r²SCAN+rVV10 predicts that Si(110), with one H on each top Si atom, after replacing 2.4 H per nm² by I (1.25 nm² cell) (remark: from a provisional projection) has a back-bond strength as mean ICOHP before modification, Si–Si bonds that stay intact at surface Si bonding to 1 added I of -5.56 eV and a final-state average ICOHP of the unbroken back bonds to Si of surface Si atoms having 1 added I neighbours of -5.54 eV.